| compound | symmetry | system | theory | remark | result |
|---|---|---|---|---|---|
| Ir | Fm-3m | solute element Si at the (111)-oriented free surface, (332) vicinal, no reconstruction, step B (close-packed, triangular microfacet), 12.5 Å terraces, 1 Si/8.1 Å of step, vs. first-layer Si_Ir at mid-terrace | r²SCAN+rVV10 on rescaled PBEsol geometries | not checked against measurements | relative energy of the solute on a step-edge Ir lattice site -0.88 eV; site energy E_site as an adatom attached to the step edge (bulk reference for the extra host Ir atom) -0.78 eV; E_site (solute adatom on the terrace, μ_Ir = E_bulk per atom) -0.14 eV |
| copper iodide (CuI) | F-43m | tensile loading in the [110] direction, uniaxial stress state | GGA-PBEsol | - | σ_true at 15% tensile strain 5.27 GPa |
| SnCl4⁻ + H2O⁺ ion-pair channel of gas-phase SnCl4(OH2) under electron impact | - | - | CCSD(T)//ωB97X-D3(BJ) | not checked against measurements | thermochemical reaction threshold ΔE(0 K) 10.44 eV |
| amorphous In2O3 | - | O atom (bonded to 4 In at 2.09 to 2.39 Å), defect-free, melt-quenched sample 5 | r²SCAN | such values missed their lab check; a learned potential made the glass | nuclear quadrupole coupling constant C_Q of ¹⁷O 3.71 MHz; quadrupolar asymmetry 0.22 |
| a Ga vacancy with added 3 H near the interface of pseudomorphic Al0.25Ga0.75N on GaN(0001) | - | 4.2 Å into the Al0.25Ga0.75N from interface 1, the Ga face, (0001), of GaN against Al0.25Ga0.75N | HISS | one site in one model; the defect moves or rebonds away from this site; not checked against measurements | energy released on binding 3 free H atoms, E_F = E_VBM of GaN 11.74 eV |
| Si3H8 adsorbate on a tetragonal WSi2(112) slab with Si termination and a pre-existing Si adlayer of 14.5 atoms/nm² | - | supercell area of 1.24 nm² | rev-vdW-DF2 | the surface itself rearranges; the layer rearranges into a lower form than its reference; an adsorbed state may be short-lived; the search may have missed a lower arrangement of the layer | longest intra-adsorbate Si-H bond length 1.50 Å; Si–Si bond length in the adsorbate 2.35 Å |
| Mo(110) (clean) | - | band of the symmetric Mo-C stretch of C bonded to three Mo, O and W (mixed with the symmetric Mo-O stretch of O bonded to C and three Mo; the lower in wavenumber of 2 such; one mode per cell) at the reacting site after the step W(CO)6 → W(CO)5* + CO*, 1.1 nm² surface cell | GGA-PBEsol | such values missed their lab check in r2SCAN+rVV10; the product may have lower forms | harmonic vibrational frequency 304 cm⁻¹ |
| Fe | Im-3m | Ta_Fe at the 1/2⟨111⟩ edge dislocation, 1/2⟨111⟩(110) slip system, dislocation line along ⟨112⟩, one defect every 7.0 Å along the dislocation | RPBE | the same calculation in r2SCAN missed its lab check; functionals differ widely in iron | binding energy to the dislocation (positive = attractive) 0.47 eV |
| unmodified nickel (111) | - | ordered monolayer of the carboxylic acid C13H10O2 (R-COOH → RCOO* + ½ H2, R = biphenyl-4-yl), 3.21 molecules per square nanometre, with 1 in the computational cell | rev-vdW-DF2 | not checked against measurements | ΔE_rxn per molecule (vs uncoated surface + gas, negative if favourable) -1.39 eV; area-normalized reaction energy with respect to the uncoated substrate and the vapor (negative values favorable) -4.5 eV/nm²; substrate workfunction (WF) before SAM deposition 5.36 eV |
| amorphous In-Ga-Zn oxide (In:Ga:Zn = 3:2:1) | - | O atom (bonded to 2 In and 1 Ga; to 3 In without the defect; 2.44 Å from the defect) at interstitial H (charge -1; as H on metal; nearest metals In at 1.8 Å, In at 1.9 Å, Zn at 3.0 Å, In at 3.2 Å and Ga at 3.2 Å) | r²SCAN | such values missed their lab check; a learned potential made the glass; usually not the lowest form at this charge; includes a lasting rearrangement of the glass | nuclear quadrupole coupling constant C_Q of ¹⁷O 5.60 MHz; quadrupolar asymmetry 0.13 |
| rutile TiO2 with 4 P for Ti and 1 Ti vacancy in 16 formula units | - | lowest arrangement found, stress-free, space group P1, the ideal rutile cell's axes a ≤ b | PBEsol on r²SCAN+rVV10 geometries | not checked against measurements; the rutile cell can't hold a distortion that may lower it | a-axis Born effective charge averaged over the Ti atoms 5.12 e; mean Born effective charge Z*_bb of Ti 5.26 e; average Born effective charge of Ti along the c axis 6.07 e; a-axis Born effective charge averaged over the P atoms 4.14 e; mean Born effective charge Z*_bb of P 4.04 e; average Born effective charge of P along the c axis 5.11 e |
| α-Al2O3 | - | (H_i–Zn_Al) defect complex, charge -1, spin 1/2, about C3 symmetry, nucleus: Al with 6 O at 1.88 to 1.97 Å and 1 H at 1.95 Å, 1.95 Å from the atom with the most spin | DD-PBE0 on HSE06 geometries | this charge is never the stable one | ²⁷Al quadrupolar coupling constant 1.15 MHz; net unpaired spin inside the atomic Voronoi polyhedron 0.002 electrons |
| aluminum nitride (AlN) | - | (S_N–Ga_Al) defect complex, charge state -1 | r²SCAN | such values missed their lab check | N 1s BE shift vs. the defect-free crystal in the initial-state approximation (single atom 2.4 Å from the defect centre, 3rd highest in value of 3 environments at this distance) -1.40 eV; initial-state N 1s core-level shift (ΔBE) from pristine bulk for one atom in the shell 2.4 Å from the defect center, ranked 2nd of the shell's 3 site classes by decreasing value -1.34 eV; nitrogen 1s initial-state core-level shift (CLS) in binding energy with respect to the pristine crystal, for the one atom with the highest value among 3 inequivalent types 2.4 Å from the center of the defect -0.90 eV; N 1s binding energy shift relative to defect-free bulk in the initial-state approximation (single atom 3.1 Å from the defect centre) -0.43 eV; initial-state N 1s core-level binding-energy shift relative to the perfect crystal, averaged over 2 atoms 4.1 Å from the defect center -0.65 eV; N 1s binding energy shift relative to defect-free bulk in the initial-state approximation (single atom 4.2 Å from the defect centre) -0.91 eV |
| hydroxylated (101) face of α-cristobalite SiO2 with 4.9 OH nm⁻² present as single silanols | - | band of the antisymmetric C-H stretch of CH3 bonded to O (6 modes per cell) at the reacting site after the step Hf-O-H* + Ti(OMe)4 → Hf-O-Ti(OMe)3* + MeOH (earlier: HfCl4 binds at O-H and loses Cl as HCl, then H2O replaces the grafted group's Cl with OH, releasing HCl (three times)), 1.6 nm² surface cell | GGA-PBEsol | such values missed their lab check in r2SCAN+rVV10; the product may have lower forms | intensity-weighted harmonic frequency ΣI_iω_i/ΣI_i 3001 cm⁻¹ |
| Cu | Fm-3m | ordered substitutional alloy with Ta occupying 1/16 of the Cu sites, charge-neutral Cu15Ta supercell (Im-3m) under uniaxial tensile stress along [110] | r²SCAN | not checked against measurements; earlier instabilities weren't tested | ideal tensile strength (ITS, first local maximum in true stress) 4.11 GPa; nominal tensile strain at the stress maximum 6.2 %; solute-induced relative change in the host's ideal strength in tension -24.4 % |
| the gas-phase oxidative addition Ir(C2H4)Cp + N2H4 → Ir(C2H4)(NH2)2Cp | - | - | r²SCAN-D4 on a saddle from the learned potential OrbMol-v2 | not checked against measurements; DFT didn't confirm this saddle | saddle-point electronic energy on the singlet PES relative to the reactant asymptote 16.0 kJ mol⁻¹ |
| amorphous In-Zn oxide (In:Zn = 1:3) | - | O atom (neighbours Zn at 1.94 Å (which has 4 O), Zn at 1.96 Å (4 O), Zn at 2.01 Å (4 O), Zn at 2.01 Å (3 O); 2.4 Å from the defect) at an O vacancy (charge 0; the missing O was bonded to 2 In and 1 Zn; nearest metals Zn at 1.2 Å, In at 1.9 Å, In at 2.1 Å, Zn at 3.2 Å and Zn at 3.4 Å) | LAK with a full core hole on r²SCAN geometries | such values missed their lab check; a learned potential made the glass | O K-edge XAS onset shift vs. the same atom in the defect-free structure 0.14 eV; O K-edge absorption centroid shift relative to the same atom without the defect -0.10 eV |
| Si3N4 on polar-face GaN | - | Ga atom (bonded to 4 N at 1.94 to 1.97 Å; 3.6 Å from the defect's centre; 4.0 Å into the GaN from the interface at the N face (000-1) of GaN) at interstitial H (charge +1; 5.2 Å into the GaN from the interface at the N face (000-1) of GaN) in a stack | PBEsol ΔSCF on HSE06 geometries | atoms' shifts narrowly missed their lab check; one small model of the interface | Ga 2p core-level shift relative to the same atom in the defect-free structure 0.37 eV; Ga 2p chemical shift due to initial-state effects, relative to the same atom in the defect-free system 0.36 eV; final-state component of the Ga 2p CLS vs. the same atom in the defect-free cell 0.01 eV |
| gas-phase abstraction Cu(acac)2 + O → Cu(CH3C(O)CHC(CH2)O)(acac) + OH | - | acac: acetylacetonate | ωB97X-D3(BJ) | - | Hirshfeld atomic charge of copper in product 1 0.65 e; new O–H bond length in the second product 0.98 Å; MBO of the newly formed O–H bond in product 2 0.99; Hirshfeld atomic charge of O in the second reaction product -0.17 e |
| Si–O bond cleavage in Si(OH)3-OSi(OH)3 (a cluster model of SiO2) by HF in aqueous solution | - | no extra explicit H2O, [etchant] = 1 M, associative mechanism | LC-ωPBE-D3(BJ)/SMD//B3LYP-D4 | this method missed its lab check; the change with temperature is unreliable | common logarithm of the transition-state theory (TST) rate per bond per second in 1 molar etchant at 80 °C -2.9 |
| titanium carbide (TiC) | Fm-3m | S_i defect, S_C plus the kicked-out C atom, p_S2 = 1 bar, competing compounds not considered | PBEsol on rescaled r²SCAN geometries | not checked against measurements; the lowest interstitial has a host atom off its site, which may take a high barrier to reach; in the undisturbed crystal it would dissolve less, bind to vacancies much more strongly and perhaps move faster | log10 of the sulfur solubility (atoms per host atom) at 100 °C -30.6; log10 of the sulfur solubility (atoms per host atom) at 400 °C -18.8; log10 of the sulfur solubility (atoms per host atom) at 800 °C -13.3 |
| Bi at the coincidence boundary between Mo (110) and Ru (0001) | - | 1 solute per 1.05 nm², 15:16 surface unit cell match, twist angle 24.7°, Ru strain 3% and 0.9% | RPBE | not checked against measurements; an idealized interface, with no sites tried inside the Ru | lowest segregation energy, referenced to a substitutional site in bulk Mo (negative values favour segregation) -0.80 eV |
| amorphous In-Ga-Zn oxide (In:Ga:Zn = 1:2:1) | - | O atom (bonded to 2 Ga and 1 Zn; 2.65 Å from the defect) at an O vacancy (charge 0; the missing O was bonded to 2 Ga and 2 Zn; nearest metals Ga at 1.3 Å, Zn at 1.8 Å, Zn at 2.0 Å, Ga at 2.4 Å and Ga at 3.2 Å) | r²SCAN | such values missed their lab check; a learned potential made the glass; includes a lasting rearrangement of the glass | nuclear quadrupole coupling constant C_Q of ¹⁷O 5.69 MHz; quadrupolar asymmetry 0.51 |
| the reaction Co(tmeda)* → Co(CH3N(CH3)CH2CHN(CH3)CH3)* + H* on Co/Si-terminated CoSi2(110) | - | tmeda: tetramethylethylenediamine | r²SCAN+rVV10//rev-vdW-DF2 | the same calculation in rev-vdW-DF2 missed its lab check | forward barrier E_a,fwd, referenced to the adsorbed reactant 0.80 eV |